First-principles data

GeBi₂Te₄, freestanding sheet, +0.8% in-plane uniaxial strain perpendicular to the shortest lattice vector by HSE06@PBE → IP 5.47 eV
tin disulfide, freestanding sheet, +2% equibiaxial in-plane strain by PBEsol → IP 6.90 eV